Simulation summary

With r2SCAN, we obtain for Li2S (Pnma) (-1.5% biaxial strain in the (100) plane, other dimensions held) a lowest optical phonon at the zone centre (negative if imaginary) of 95.42 cm⁻¹, a mean electronic relative permittivity of 4.124 and a long-wavelength refractive index (mean over directions) of 2.031.
Calculations on the Ti-Cu-Zn compound Ti2CuZn (I4/mmm, no. 139) with HSE06 yield a lowest optical phonon at the zone centre (negative if imaginary) of 146.5 cm⁻¹.
Calculations on the Sc-Rh-Sn compound Sc2RhSn (P4/mmm, no. 123) with PBEsol yield a lowest optical phonon at the zone centre (negative if imaginary) of 81.92 cm⁻¹.
With r2SCAN+D3(BJ)-ATM, we obtain for rubidium potassium sodium bromide (RbK2NaBr4) (P2/m, no. 10) ((001) plane strained biaxially by +3%, remaining dimensions unchanged) a lowest optical phonon at the zone centre (negative if imaginary) of 38.56 cm⁻¹, a mean electronic relative permittivity of 2.454 and a long-wavelength refractive index (mean over directions) of 1.567.
Calculations on sodium cadmium phosphide (NaCdP) (F-43m, no. 216) with MACE-MPA-0 (machine-learned potential) yield a lowest optical phonon at the zone centre (negative if imaginary) of 149.4 cm⁻¹.
With PET-MAD-S 1.6 (machine-learned potential), we obtain for VMoSi3Ge (Cm, no. 8) ((100) plane strained biaxially by +4.5%, remaining dimensions unchanged) a lowest optical phonon at the zone centre (negative if imaginary) of 143.0 cm⁻¹.
With PBEsol, we obtain for tantalum cobalt silicide (Ta8CoSi3) (P422, no. 89) a lowest optical phonon at the zone centre (negative if imaginary) of 97.33 cm⁻¹.
With PET-OMAD-S (machine-learned potential), we obtain for the Y-Cu-Zn compound YCuZn (Cmcm, no. 63) a lowest optical phonon at the zone centre (negative if imaginary) of 90.83 cm⁻¹.
With PBEsol, we obtain for the Al-Ag-Cu compound AlAgCu4 (F-43m, no. 216) a lowest optical phonon at the zone centre (negative if imaginary) of 62.34 cm⁻¹.
Calculations on the Zr-W-Au compound Zr2WAu (Fm-3m, no. 225) with HSE06 yield a lowest optical phonon at the zone centre (negative if imaginary) of 117.3 cm⁻¹.
Calculations on the La-Au-Ga compound LaAuGa6 (P4/mmm, no. 123) ((100) plane strained biaxially by +2%, remaining dimensions unchanged) with HSE06 yield a lowest optical phonon at the zone centre (negative if imaginary) of 45.71 cm⁻¹.
Calculations on cinnabar-phase CdTe (uniaxially strained by +1% along [1-100]) with HSE06 yield a lowest optical phonon at the zone centre (negative if imaginary) of 23.37 cm⁻¹.
With PET-OMAD-S (machine-learned potential), we obtain for Ag2CuSbS4 (I-42m, no. 121) a lowest optical phonon at the zone centre (negative if imaginary) of 45.63 cm⁻¹.
With CAM-B3LYP+SOC, we obtain for Al3GaSb2Bi2 (Fmm2, no. 42) (uniaxially strained by -3% along [010]) a lowest optical phonon at the zone centre (negative if imaginary) of 64.72 cm⁻¹.
With PBEsol, we obtain for Ga3AlNAs3 (Pm, no. 6) (+1% (001) biaxial strain) a lowest optical phonon at the zone centre (negative if imaginary) of 47.19 cm⁻¹.
Calculations on HfRh2Zn (Fm-3m) with PBEsol yield a lowest optical phonon at the zone centre (negative if imaginary) of 167.3 cm⁻¹.